Calculated properties

We ran LDA on ordered Mg₀.₇₅Zn₀.₂₅O in Pm-3m (-4.5% uniaxial deformation along [111]) (remark: doubtful) and found that its hole effective mass (harmonic mean over directions) is 0.799 m0.